DFT results

LDA predicts that MgAl2 (P-3m1) has a computed band gap of 0.00 eV.